SevenNet-0 (machine-learned potential) gives R-niobium(V) oxide in C2/m (+1% biaxial strain in the (001) plane) an elastic strain energy of 3.169 meV per atom and a mean biaxial stress (tension positive) of 3.457 GPa.
MACE-MPA-0 (machine-learned potential) gives MgCNi3 in Pm-3m (+1.6% uniaxial strain along [001], other dimensions held) an elastic strain energy of 2.589 meV per atom and a σ_uniaxial (tensile > 0) of 4.546 GPa.